DFT results

rev-vdW-DF2 run on step Ni(CH₃CH(CH₂)NC(CH₃)NCH(CH₃)CH₃)* → Ni* + CH₃CH(CH₂)NC(CH₃)NCH(CH₃)CH₃* on the Al/Ni-terminated NiAl(110) surface (remark: this method puts whole depositions too far uphill) finished: reaction energy for separately adsorbed reactants and products = 0.20 eV
r²SCAN+rVV10 on rescaled rev-vdW-DF2 geometries run on Cu(111) slab with a single In-for-Cu substitution at 4.1 Å depth (remark: the same calculation in rev-vdW-DF2 missed its lab check on pure metals) finished: formation energy of substitutional In at the Cu site relative to InH₃(g) − 3/2 H₂(g) and Cu(s) = -1.61 eV
r2SCAN run on O vacancy with two H inside, in amorphous InGaZnO (cation ratio In:Ga:Zn = 2:3:1), site average (remark: a learned potential made the glass; not checked against measurements) finished: reaction energy per H atom for vacancy filling by H₂ gas (negative if favourable), vacancy charge 0 empty and 0 filled, E_F at the conduction band minimum = 0.21 eV, reaction energy per H atom for vacancy filling by H₂ gas (negative if favourable), vacancy charge +2 empty and 0 filled, E_F at the conduction band minimum = 0.25 eV
CCSD(T)//ωB97X-D3(BJ) run on gas-phase dissociative electron attachment e⁻ + SnH3(tBu) → SnH3 + tBu⁻ (remark: not checked against measurements) finished: thermodynamic threshold energy at 0 K = 2.61 eV
HSE06 at r²SCAN's lattice run on β-Ga2O3 [C2/m], C on O's site next to C on O's site, charge -1, at a 3-fold site of O, Ci but nearly C2h symmetry finished: C–C bond length at the defect = 1.464 Å
HSE06 run on interstitial O near the interface of SiO2 on Si(001) under 1.5% biaxial compression, 6.0 Å into the amorphous SiO2 from interface 1, bonded to 2 Si at charge 0, bonded to 2 Si at charge -2 (remark: one site in one model; the defect moves or rebonds away from this site) finished: total spin magnetization in charge state 0 = 0.00 Bohr magnetons, shortest bond distance from the O atom, to a neighbouring Si, charge state 0 = 1.615 Å, IAO charge on the oxygen atom (q = 0) = -0.93 e
RPBE//rev-vdW-DF2 run on AlH2Cp adsorbed on Al/Rh-terminated RhAl(110) (remark: the same calculation in rev-vdW-DF2 missed its lab check; some starts fell apart, so it may be short-lived) finished: formation energy (against AlH2Cp(g)) = -1.79 eV, formation energy, ΔE_form, using solid Al, CH₄ gas and H₂ gas as references = 5.37 eV
PW6B95-D3(BJ)//ωB97X-D3(BJ) run on the gas-phase oxidative addition MoCp2 + H2O → MoHCp2(OH) (remark: the same calculation in ωB97M-V missed its lab check on activation energies) finished: ΔH‡(298 K) relative to separated reactants on the triplet surface = 139.0 kJ/mol